First-principles data

With HSE06, we obtain for a two-dimensional crystal of Br₆CrV (lattice parameters set to VCrCl₆ values) (remark: doubtful: the run may have ended in a false, metastable or unconverged electronic or spin state) a computed E_gap of 0.00 eV.
With HSE06@PBE, we obtain for Ge₃N₈Sn₃ in P6̄ a computed E_gap of 1.73 eV.